Calculated properties

PBE run on GeSi13 (R3m), Sb substituting for Si (site 7 of 13), 7.69% Sb finished: calculated highest occupied to lowest unoccupied eigenvalue gap = 0.000 eV
r2SCAN run on half-Heusler ScAuSn (F-43m), Ag substituting for Au, 1 in 16 finished: calculated highest occupied to lowest unoccupied eigenvalue gap = 0.182 eV
optB86b-vdW run on tetragonal ordered In0.5Ga0.5N (P-4m2), neutral indium vacancy (VIn), 32-atom cell finished: calculated highest occupied to lowest unoccupied eigenvalue gap = 0.072 eV
rVV10 run on graphite (C) (P63/mmc), neutral interstitial fluorine (F_{i}), 36-atom cell (remark: doubtful: the moment doesn't fit the electron count, so bands are partly filled on this k-mesh) finished: calculated highest occupied to lowest unoccupied eigenvalue gap = 0.000 eV
HSE06@PBE run on GaAlN2 (C222), neutral N interstitial, under -1.5% of biaxial strain in the (110) plane ({100} on the underlying cubic axes), 32-atom cell finished: calculated highest occupied to lowest unoccupied eigenvalue gap = 1.769 eV, M_tot per cell = 1 Bohr magnetons, maximum atom-resolved spin moment = 0.158 Bohr magnetons
HSE06 run on trigonal Ge2Si (P3m1), neutral germanium vacancy (VGe) (site 7 of 8), 36-atom cell (remark: doubtful: the moment doesn't fit the electron count, so bands are partly filled on this k-mesh) finished: calculated highest occupied to lowest unoccupied eigenvalue gap = 0.000 eV, M_tot per cell = 1 Bohr magnetons, maximum atom-resolved spin moment = 0.122 Bohr magnetons
PBE run on tetragonal PbSe5Sn4 (I4/mmm), copper substitutional on tin (CuSn) (site 2 of 2), 25% Cu finished: calculated highest occupied to lowest unoccupied eigenvalue gap = 0.000 eV
SCAN run on orthorhombic ordered Ta0.5Nb0.5P (Imm2) finished: calculated highest occupied to lowest unoccupied eigenvalue gap = 0.015 eV
SCAN run on trigonal Ge5Si (P-3m1) finished: calculated highest occupied to lowest unoccupied eigenvalue gap = 0.120 eV
PBE run on Ta3NbAs3P (C2) (remark: doubtful) finished: calculated highest occupied to lowest unoccupied eigenvalue gap = 0.107 eV
PBE run on rhombohedral AlAs5Ga2In2 (R3m), neutral aluminum-on-arsenic antisite defect (AlAs) (next to 1 Al and 3 In), 40-atom cell finished: calculated highest occupied to lowest unoccupied eigenvalue gap = 0.000 eV
GFN1-xTB (tight binding) run on trigonal Mo3S6Se2W (P3m1), nitrogen substitutional on selenium (NSe) (site 2 of 2), 16.7% N finished: calculated highest occupied to lowest unoccupied eigenvalue gap = 0.000 eV